Simulation summary

Compound, System, Functional, Remark, Result
SiCH3/NiSi2(111) (Si-terminated), -, RPBE//rev-vdW-DF2, the same calculation in rev-vdW-DF2 missed its lab check, "ΔEf (vs. CH4(g), SiH4(g), H2(g)) 0.49 eV"
the gas-phase reaction W(O)H4 → W(O)H3 + H, -, ωB97M(2)//PBE0-D3(BJ), not checked against measurements, bond dissociation enthalpy at 298 K 272.8 kJ/mol
gaseous PbCl, name: lead monochloride, ωB97M-V//ωB97X-D3(BJ), not checked against measurements, IE_v 7.52 eV; adiabatic ionization energy 7.44 eV; electron affinity at the fixed neutral geometry 1.03 eV; adiabatic electron affinity (EA_a) 1.19 eV; vertical photodetachment energy of the anion 1.27 eV
single-atom O adsorbate on the Ru(0001) facet, -, RPBE//rev-vdW-DF2, the same calculation in rev-vdW-DF2 missed its lab check, ΔE_form (ref. H2O(g) and H2(g)) -0.18 eV
single N-for-O substitution in an amorphous oxide with cation composition In:Ga:Zn = 1:3:2, "O site originally coordinated by two Ga (1.86, 1.89 Å) and one In (2.19 Å), Fermi level at the CBM, referenced to ½N2 and ½O2", DD-PBE0, "a learned potential made the glass; not checked against measurements, and a related check on crystals missed; a single hole may be bound too weakly; one site in one model", energy required to form the defect in charge state 0 5.15 eV
amorphous In-Zn oxide (In:Zn = 2:1), "H atom (neighbours Zn at 1.62 Å (which has 3 O), In at 2.13 Å (5 O), In at 2.23 Å (5 O); nearest O at 2.49 and 2.62 Å) at an O vacancy holding one H (charge +1; as H on metal; the missing O was bonded to 3 In and 1 Zn; nearest metals Zn at 1.8 Å, In at 2.1 Å, In at 2.3 Å, In at 2.6 Å and In at 3.4 Å)", HSE06 on r2SCAN geometries, "such values missed their lab check, which had only other elements; a learned potential made the glass", ²H QCC (C_Q) 0.059 MHz; asymmetry parameter η of the electric field gradient tensor 0.47
"HfO2(-111) (monoclinic, clean surface)", "surface Hf atom (bonded to 6 O, and to Cl of the adsorbate; 0.9 Å below the adsorbate-free surface's top heavy atom) beside the adsorbed product of the step SiMe3Cl → SiMe3* + Cl*, surface coverage 0.76 nm⁻²", PBEsol ΔSCF on r2SCAN+rVV10 geometries, "its lab check passed, but had no case like this; its calibration, in a metal, may not carry over; the product may have lower forms; less sure for a transition metal in a compound", "Hf 4f7/2 core-level binding energy (CLBE, from the surface's pre-adsorption vacuum level, aligned to one measured peak) 21.39 eV"
reaction SiHCl* → SiCl* + H* on Si-terminated ZrSi2(021) (axes c < a < b), -, RPBE//rev-vdW-DF2, "the barrier may be too low, as DFT didn't follow the whole path", Ea from the adsorbed reactant 0.17 eV